Relaxed structures from a DFT study of Cd on B's site at the B core of the 30° Shockley partial in BAs (F-43m)

They can include metastable forms and reference structures, such as a clean host or a free molecule. Learned potentials proposed many of the starting structures, and made any amorphous part.

The defect in the dipole's cell (As288B287Cd, charge +1), relaxed in r2SCAN:
576
Lattice="18.0959 -16.6167 0.8433 17.1672 16.6167 -0.6945 0 0 13.5337" pbc="T T T"
As 10.555 7.954 -0.284
B 12.535 8.63 -0.181
B 24.258 8.639 -0.206
As 12.564 10.716 -0.17
B 14.579 3.102 -0.062
As 14.53 5.173 -0.121
As 20.398 5.176 -0.094
B 16.486 5.862 -0.096
B 22.336 5.875 -0.135
As 16.47 7.933 -0.11
As 22.318 7.936 -0.144
B 18.425 8.622 -0.101
As 18.434 10.693 -0.077
B 14.54 11.395 -0.092
B 20.385 11.382 -0.093
As 18.506 2.412 -0.024
B 20.441 3.109 -0.049
As 14.601 13.471 -0.012
As 20.414 13.453 -0.037
B 16.568 14.167 0.011
B 12.799 0.333 0.074
As 10.906 -0.386 0.151
As 26.324 -3.099 0.265
B 10.94 -2.471 0.257
B 9.052 -5.301 0.407
B 26.616 -5.169 0.413
As 9.055 -3.281 0.4
As 7.091 -5.935 0.503
B 5.184 -2.473 0.612
Cd 28.592 -2.353 0.715
As 5.232 -0.371 0.745
B 3.35 0.354 0.833
As 34.785 -0.354 0.983
B 32.868 0.351 1.039
As 3.55 2.436 1.012
B 5.555 3.113 1.083
As 5.596 5.192 1.154
As 28.887 -0.015 1.345
B 29.116 3.206 1.331
As 29.14 5.253 1.345
B 7.583 5.858 1.312
B 9.569 8.678 1.367
As 9.649 2.366 1.495
As 27.161 2.586 1.515
As 11.565 5.172 1.485
As 23.319 5.195 1.545
B 13.532 5.862 1.549
B 25.248 5.918 1.454
As 13.523 7.941 1.529
As 25.237 7.965 1.458
As 21.431 2.42 1.644
B 11.608 3.091 1.558
B 23.356 3.128 1.585
As 17.472 5.172 1.605
B 19.418 5.863 1.598
As 19.4 7.93 1.587
B 15.489 8.627 1.577
B 21.346 8.62 1.56
As 15.509 10.703 1.605
As 21.347 10.682 1.579
B 17.471 11.393 1.626
As 8.097 -0.563 1.748
As 25.398 -0.281 1.746
B 21.525 0.349 1.723
As 15.574 2.41 1.655
B 17.519 3.102 1.655
As 17.52 13.468 1.695
B 19.473 14.164 1.682
As 13.745 -0.361 1.8
As 19.593 -0.349 1.755
B 9.906 0.314 1.808
B 15.675 0.339 1.766
As 15.797 -14.166 1.875
B 17.755 -13.472 1.857
As 17.799 -11.399 1.915
B 19.761 -10.713 1.927
As 19.775 -8.638 1.949
As 15.847 -5.875 1.935
B 17.792 -5.184 1.919
As 17.742 -3.114 1.868
B 13.836 -2.433 1.885
B 19.683 -2.421 1.862
B 13.918 -10.691 1.973
As 13.92 -8.629 1.985
B 21.738 -7.953 1.985
B 15.866 -7.942 1.951
As 21.725 -5.873 1.964
B 11.945 -5.21 1.995
B 23.688 -5.174 2.018
As 11.912 -3.143 1.951
As 23.605 -3.088 1.965
B 25.543 -2.358 1.981
As 25.692 -8.656 2.125
B 10.022 -7.978 2.087
As 10.015 -5.929 2.091
B 8.073 -2.569 2.082
As 27.671 -5.823 2.173
B 6.122 -5.253 2.218
B 27.139 0.643 2.237
As 6.135 -3.201 2.254
B 29.683 -5.182 2.354
B 6.351 0.318 2.414
As 2.395 -0.359 2.509
B 31.818 -2.424 2.584
B 0.478 0.354 2.561
As 29.916 -3.121 2.667
As 31.93 -0.326 2.739
As 6.558 2.387 2.768
B 30.08 0.452 2.881
As 30.102 2.53 2.991
As 8.579 5.141 3.049
B 8.579 3.03 3.09
B 10.555 5.857 3.139
B 28.166 5.933 3.057
As 10.554 7.959 3.099
B 26.193 3.315 3.173
As 26.201 5.314 3.152
B 22.343 5.874 3.248
As 22.323 7.936 3.239
B 12.534 8.628 3.204
B 24.266 8.629 3.179
As 12.563 10.72 3.236
As 12.619 2.401 3.299
As 24.319 2.464 3.286
B 14.573 3.099 3.322
B 20.449 3.107 3.334
As 14.527 5.172 3.261
As 20.403 5.175 3.289
B 16.484 5.861 3.286
As 16.471 7.934 3.273
B 18.426 8.623 3.282
As 18.438 10.695 3.306
B 14.543 11.402 3.301
B 20.391 11.386 3.289
As 20.429 13.459 3.344
B 18.609 0.342 3.44
B 24.355 0.371 3.386
As 18.513 2.412 3.357
As 14.647 13.48 3.419
B 16.593 14.174 3.422
As 18.71 -14.172 3.536
B 16.756 -2.424 3.548
As 16.677 -0.353 3.462
As 22.466 -0.335 3.453
B 12.74 0.332 3.478
B 20.684 -13.474 3.555
B 14.869 -13.435 3.601
As 14.892 -11.374 3.647
As 20.736 -11.401 3.619
B 16.839 -10.696 3.619
As 16.844 -8.628 3.638
B 18.796 -7.944 3.637
As 18.778 -5.873 3.621
B 14.867 -5.189 3.627
B 20.73 -5.184 3.638
As 14.822 -3.121 3.578
As 20.668 -3.113 3.586
B 10.926 -2.459 3.644
B 22.602 -2.405 3.608
As 10.809 -0.393 3.555
B 22.712 -10.721 3.676
As 22.732 -8.637 3.693
B 12.944 -7.947 3.69
As 12.929 -5.886 3.675
As 24.71 -5.849 3.743
As 11.002 -8.641 3.758
B 24.707 -7.947 3.783
B 9.028 -5.237 3.796
B 26.69 -5.128 3.829
As 9.016 -3.171 3.792
As 26.713 -3.024 3.755
As 7.091 -5.931 3.887
B 5.215 -2.477 3.993
B 27.214 0.599 4.047
As 5.348 -0.39 4.104
B 28.764 -2.36 4.175
B 3.422 0.345 4.189
As 34.774 -0.349 4.399
As 3.565 2.431 4.387
As 28.988 -0.281 4.469
B 32.856 0.368 4.461
B 5.562 3.107 4.455
As 5.601 5.19 4.532
B 29.131 3.227 4.69
As 29.144 5.264 4.725
B 7.585 5.856 4.693
As 27.209 2.546 4.75
B 9.568 8.665 4.758
As 9.622 2.355 4.884
B 11.595 3.081 4.942
As 11.559 5.164 4.869
As 23.316 5.199 4.939
B 13.529 5.854 4.931
B 25.244 5.927 4.874
As 13.523 7.936 4.911
As 25.236 7.971 4.865
B 21.345 8.618 4.942
As 25.513 -0.271 5.012
As 15.578 2.408 5.033
As 21.425 2.423 5.038
B 17.52 3.102 5.035
B 23.349 3.133 4.98
As 17.473 5.171 4.986
B 19.419 5.862 4.979
As 19.4 7.928 4.968
B 15.49 8.621 4.96
As 15.513 10.697 4.99
As 21.345 10.679 4.963
B 17.476 11.39 5.01
B 15.685 0.338 5.133
B 21.506 0.352 5.132
As 17.539 13.465 5.085
B 19.489 14.163 5.067
B 17.759 -13.465 5.248
As 13.762 -0.361 5.163
As 19.582 -0.349 5.158
B 9.797 0.301 5.245
As 15.802 -14.158 5.271
As 17.802 -11.394 5.302
B 19.764 -10.706 5.313
As 19.78 -8.632 5.333
B 15.866 -7.939 5.335
As 15.847 -5.873 5.32
As 21.737 -5.864 5.346
B 17.791 -5.183 5.304
As 11.915 -3.143 5.327
As 17.738 -3.114 5.256
As 23.673 -3.078 5.322
B 13.837 -2.433 5.261
B 19.676 -2.42 5.252
B 25.647 -2.338 5.348
B 13.92 -10.684 5.355
As 13.922 -8.625 5.371
B 21.745 -7.944 5.369
B 11.946 -5.21 5.373
B 23.704 -5.163 5.399
As 25.696 -8.659 5.509
B 10.021 -7.976 5.463
As 10.016 -5.93 5.456
B 8.048 -2.563 5.55
As 27.677 -5.849 5.572
B 6.118 -5.259 5.606
As 6.123 -3.21 5.654
B 29.662 -5.184 5.751
As 29.715 -3.095 5.876
B 31.714 -2.423 5.931
As 8.037 -0.559 5.913
As 2.429 -0.359 5.872
B 6.237 0.336 5.855
B 0.513 0.356 5.931
As 31.818 -0.33 6.132
B 29.866 0.397 6.24
As 6.532 2.398 6.162
As 30.036 2.48 6.352
As 8.574 5.139 6.435
B 28.169 5.922 6.441
B 8.569 3.034 6.477
B 26.263 3.13 6.535
As 26.237 5.211 6.527
B 10.553 5.849 6.524
As 10.555 7.946 6.483
As 14.532 5.165 6.64
B 22.334 5.877 6.633
As 22.319 7.937 6.624
B 12.534 8.624 6.582
B 24.257 8.641 6.565
As 12.555 10.71 6.602
B 24.503 0.384 6.738
As 12.629 2.4 6.677
As 18.505 2.413 6.742
As 24.344 2.444 6.659
B 14.58 3.097 6.7
B 20.439 3.111 6.718
As 20.397 5.177 6.673
B 16.487 5.858 6.668
As 16.474 7.929 6.655
B 18.428 8.62 6.664
As 18.439 10.69 6.69
B 14.532 11.396 6.676
B 20.389 11.381 6.673
As 20.424 13.453 6.732
As 16.656 -0.353 6.848
As 22.55 -0.335 6.813
B 12.798 0.331 6.84
B 18.585 0.342 6.826
As 14.593 13.473 6.759
B 16.567 14.169 6.782
As 18.723 -14.171 6.917
B 20.694 -13.476 6.934
B 16.742 -2.424 6.93
As 10.906 -0.387 6.917
B 14.831 -13.462 6.983
As 14.875 -11.392 7.03
As 20.74 -11.403 7
B 16.829 -10.705 7.003
As 16.841 -8.634 7.021
B 18.795 -7.945 7.02
As 18.781 -5.873 7.002
B 14.86 -5.189 7.011
B 20.736 -5.182 7.017
As 14.812 -3.12 6.962
As 20.69 -3.108 6.956
B 10.94 -2.471 7.024
B 22.647 -2.406 6.97
B 22.715 -10.725 7.058
As 10.995 -8.642 7.143
As 22.733 -8.64 7.075
B 12.939 -7.949 7.074
As 12.922 -5.887 7.06
As 24.707 -5.852 7.127
B 24.706 -7.951 7.167
B 9.052 -5.301 7.175
B 26.681 -5.13 7.214
As 9.055 -3.281 7.168
As 26.684 -3.016 7.161
As 7.092 -5.934 7.272
B 5.191 -2.473 7.379
B 28.705 -2.37 7.535
As 5.234 -0.371 7.514
B 3.352 0.354 7.602
As 34.783 -0.353 7.751
B 32.865 0.357 7.807
As 3.552 2.436 7.779
B 5.555 3.112 7.85
As 5.596 5.19 7.92
As 28.854 -0.298 7.953
B 29.112 3.188 8.091
As 29.137 5.237 8.11
B 7.581 5.853 8.079
B 9.566 8.653 8.139
As 11.566 5.164 8.25
B 25.248 5.915 8.225
As 25.238 7.963 8.228
As 9.648 2.363 8.261
As 27.179 2.521 8.272
B 11.608 3.087 8.324
As 23.318 5.195 8.312
B 13.537 5.845 8.306
As 13.531 7.913 8.28
B 15.491 8.618 8.338
B 21.345 8.62 8.327
As 21.348 10.682 8.346
As 15.574 2.41 8.422
As 21.428 2.422 8.409
B 17.517 3.102 8.421
B 23.353 3.13 8.352
As 17.471 5.171 8.372
B 19.417 5.863 8.365
As 19.4 7.929 8.354
As 15.512 10.693 8.364
B 17.473 11.389 8.388
B 19.479 14.162 8.445
As 8.097 -0.564 8.516
As 19.588 -0.349 8.518
As 25.39 -0.294 8.515
B 15.674 0.34 8.532
B 21.518 0.351 8.485
As 17.528 13.463 8.451
As 15.797 -14.169 8.641
B 17.755 -13.471 8.624
As 17.734 -3.115 8.628
B 19.671 -2.422 8.617
As 13.745 -0.361 8.567
B 9.906 0.313 8.575
As 17.799 -11.4 8.682
B 13.913 -10.697 8.74
B 19.761 -10.712 8.694
As 19.776 -8.638 8.715
B 15.862 -7.945 8.717
As 15.844 -5.877 8.701
As 21.728 -5.873 8.728
B 17.788 -5.186 8.683
As 11.911 -3.143 8.719
As 23.647 -3.095 8.708
B 13.834 -2.433 8.652
As 13.917 -8.635 8.753
B 21.74 -7.951 8.751
B 11.944 -5.21 8.763
B 23.69 -5.175 8.782
B 25.606 -2.361 8.758
As 25.693 -8.665 8.893
B 10.02 -7.977 8.858
As 10.015 -5.929 8.86
As 27.675 -5.863 8.948
B 8.075 -2.569 8.851
B 6.122 -5.253 8.986
As 6.138 -3.201 9.023
B 27.161 0.563 8.954
B 29.667 -5.211 9.119
As 29.712 -3.126 9.185
B 6.351 0.317 9.181
B 31.722 -2.443 9.298
As 2.392 -0.361 9.275
B 0.473 0.351 9.328
As 31.906 -0.358 9.482
As 6.557 2.385 9.535
B 30.026 0.342 9.58
As 30.08 2.448 9.721
As 8.578 5.133 9.816
B 28.164 5.921 9.819
B 8.578 3.026 9.856
B 26.203 3.28 9.922
As 26.204 5.287 9.913
B 10.554 5.844 9.906
As 10.555 7.937 9.864
B 12.545 8.586 9.944
B 24.265 8.629 9.946
As 12.573 10.643 9.949
As 24.316 2.458 10.046
As 14.527 5.17 10.028
B 22.341 5.874 10.015
As 16.471 7.932 10.039
As 22.322 7.936 10.006
B 18.425 8.622 10.048
B 24.34 0.37 10.147
As 12.619 2.401 10.066
As 18.512 2.412 10.125
B 14.573 3.098 10.09
B 20.447 3.107 10.1
As 20.402 5.175 10.056
B 16.484 5.86 10.053
As 18.438 10.694 10.071
B 14.537 11.379 10.054
B 20.39 11.385 10.055
As 14.62 13.46 10.12
As 20.428 13.457 10.11
As 16.675 -0.352 10.229
As 22.455 -0.338 10.211
B 12.74 0.332 10.245
B 18.607 0.342 10.206
B 16.579 14.163 10.155
As 18.707 -14.176 10.302
B 20.682 -13.477 10.322
As 14.821 -3.122 10.344
As 20.652 -3.117 10.326
B 16.754 -2.424 10.313
B 22.578 -2.412 10.331
As 10.809 -0.393 10.323
B 14.848 -13.467 10.36
As 14.879 -11.398 10.41
As 20.732 -11.406 10.385
B 16.828 -10.708 10.384
B 22.708 -10.726 10.442
As 16.837 -8.638 10.403
B 18.79 -7.95 10.402
As 12.928 -5.889 10.442
As 18.771 -5.879 10.384
B 14.865 -5.19 10.393
B 20.72 -5.19 10.396
B 10.926 -2.458 10.412
As 11.002 -8.65 10.524
As 22.727 -8.644 10.459
B 12.942 -7.951 10.456
B 24.701 -7.959 10.549
As 24.698 -5.864 10.506
As 26.673 -3.047 10.531
B 9.028 -5.237 10.564
B 26.676 -5.151 10.587
As 9.017 -3.17 10.561
As 7.09 -5.931 10.655
B 5.214 -2.477 10.76
B 27.216 0.542 10.781
B 28.732 -2.416 10.855
As 5.347 -0.391 10.871
B 3.42 0.342 10.954
As 34.757 -0.36 11.157
As 28.973 -0.345 11.22
B 32.831 0.346 11.218
As 3.562 2.428 11.153
B 5.56 3.103 11.222
As 5.597 5.184 11.298
B 29.126 3.185 11.433
As 27.205 2.502 11.505
As 29.142 5.237 11.482
B 7.581 5.848 11.459
B 9.562 8.651 11.52
As 11.559 5.163 11.638
B 25.246 5.919 11.63
As 25.237 7.965 11.627
As 9.622 2.355 11.652
B 11.595 3.081 11.711
B 23.349 3.13 11.742
As 23.316 5.196 11.703
B 13.53 5.854 11.701
B 19.418 5.862 11.746
As 13.523 7.931 11.675
As 19.398 7.929 11.736
B 15.489 8.62 11.726
B 21.343 8.618 11.709
As 15.51 10.695 11.75
As 21.343 10.679 11.731
As 25.483 -0.292 11.763
As 15.578 2.41 11.803
As 21.425 2.421 11.802
B 17.52 3.103 11.803
As 17.472 5.172 11.755
B 17.472 11.388 11.773
As 17.523 13.462 11.835
B 19.478 14.161 11.827
As 13.763 -0.361 11.931
As 19.58 -0.35 11.923
B 15.685 0.34 11.902
B 21.504 0.349 11.896
As 15.788 -14.177 12.03
B 17.747 -13.475 12.012
As 17.738 -3.116 12.019
As 23.575 -3.098 12.037
B 13.839 -2.433 12.029
B 19.676 -2.422 12.01
B 25.49 -2.372 12.043
B 9.797 0.301 12.013
As 17.794 -11.403 12.066
B 13.915 -10.698 12.118
B 19.756 -10.715 12.078
As 13.918 -8.635 12.135
As 19.77 -8.641 12.098
B 21.733 -7.957 12.134
B 15.863 -7.946 12.101
As 15.845 -5.878 12.086
As 21.717 -5.88 12.107
B 11.946 -5.211 12.14
B 17.789 -5.187 12.069
As 11.916 -3.144 12.094
B 10.022 -7.98 12.227
As 10.017 -5.932 12.222
B 23.672 -5.182 12.153
As 25.688 -8.671 12.275
As 27.667 -5.868 12.323
B 8.047 -2.562 12.317
B 6.116 -5.259 12.373
B 29.695 -5.293 12.444
As 29.842 -3.279 12.376
As 6.121 -3.21 12.422
As 2.422 -0.361 12.636
B 6.237 0.336 12.621
B 31.746 -2.46 12.653
As 8.037 -0.559 12.68
B 0.504 0.349 12.69
As 31.806 -0.359 12.9
As 6.531 2.398 12.93
B 29.863 0.377 13.009
As 30.036 2.485 13.114
B 8.569 3.035 13.245
As 8.574 5.141 13.203
B 28.171 5.912 13.199
B 26.259 3.128 13.29
As 26.236 5.21 13.285
B 10.553 5.854 13.292
As 12.629 2.403 13.446
As 24.341 2.442 13.422
B 24.503 0.382 13.502
As 16.658 -0.353 13.616
As 22.547 -0.338 13.579
B 18.587 0.34 13.595
As 18.715 -14.178 13.681
B 14.831 -13.469 13.746
B 20.687 -13.482 13.699
As 14.816 -3.121 13.729
As 20.677 -3.11 13.724
B 16.75 -2.425 13.699
B 22.625 -2.408 13.732
As 14.872 -11.394 13.796
As 20.732 -11.411 13.766
B 16.827 -10.709 13.769
B 22.705 -10.737 13.824
As 22.717 -8.658 13.841
As 16.838 -8.636 13.788
B 12.94 -7.953 13.839
B 18.792 -7.948 13.787
As 12.923 -5.889 13.826
As 18.777 -5.875 13.77
B 14.862 -5.19 13.778
B 20.731 -5.185 13.784
As 10.997 -8.647 13.905
B 24.682 -7.979 13.931
As 24.666 -5.896 13.885
